Computed values

At the r2SCAN level, ZrRhSi2 (010) (Pnma, #62) shows a specific surface energy of 1.62 J/m².
According to r2SCAN+rVV10, ScInSe3 (010) (Cmc2_1, #36) has a specific surface energy of 0.13 J/m².
At the r2SCAN level, Sc3Si (111) (P4_2/n, #86) shows a specific surface energy of 1.41 J/m².
At the r2SCAN level, the (100) surface of Bi10Mo3O24 (C2) shows a specific surface energy of 0.81 J/m².
At the r2SCAN level, HoAu3 (011) (Pmmn, #59) shows a specific surface energy of 1.01 J/m².
At the r2SCAN level, the (116) surface of CeNi2As2 (I4/mmm) shows a specific surface energy of 0.91 J/m².
At the r2SCAN+rVV10 level, SrCu2GeS4 (01-14) (P3_221, #154) shows a specific surface energy of 0.75 J/m².
According to r2SCAN, KPd2 (331) (Fd-3m, #227) has a specific surface energy of 0.82 J/m².
At the r2SCAN level, the (110) surface of LiMgRhGa (F-43m) shows a specific surface energy of 1.12 J/m².
According to r2SCAN+rVV10, rock salt SrSe (100) (Fm-3m, #225) has a specific surface energy of 0.51 J/m².
According to r2SCAN, Mg2HgS3 (132) (Fdd2, #43) has a specific surface energy of 0.53 J/m².
At the r2SCAN+rVV10 level, Y4GeS3 (01-18) (R-3m, #166) shows a specific surface energy of 0.87 J/m².
At the r2SCAN level, Y4PtS2 (023) (Cmcm, #63) shows a specific surface energy of 0.99 J/m².
According to r2SCAN, Hf6Ni7Al16 (211) (Fm-3m, #225) (non-spin-polarized) has a specific surface energy of 2.08 J/m².
According to r2SCAN, Bi3SbTe6 (10-3) (P2_1/m, #11) has a specific surface energy of 0.12 J/m².
At the r2SCAN level, the (21-1) surface of LiPd3Si2 (P21/m) shows a specific surface energy of 1.03 J/m².
At the r2SCAN level, the (101) surface of Mg2AlO2(BO3) (Pbam) (remark: may be polar) shows a specific surface energy of 1.47 J/m².
According to r2SCAN, Sc6CN2 (10-1) (C2/m, #12) has a specific surface energy of 1.74 J/m².
At the r2SCAN level, Ti3Si (110) (P4_2/n, #86) shows a specific surface energy of 1.95 J/m².
At the PBEsol level, L12 Ni3Ge (221) (non-spin-polarized) shows a specific surface energy of 2.22 J/m².
At the r2SCAN level, Ce3Zr5O16 (221) (C222, #21) shows a specific surface energy of 1.07 J/m².
At the r2SCAN level, the (211) surface of Fe11Si5 (Pm-3m) shows a specific surface energy of 2.11 J/m².
At the r2SCAN level, wurtzite-stannite Cu2MgSiSe4 (120) shows a specific surface energy of 0.26 J/m².
At the r2SCAN+rVV10 level, the (101) surface of BaPb2O2Te (P21/m) shows a specific surface energy of 0.38 J/m².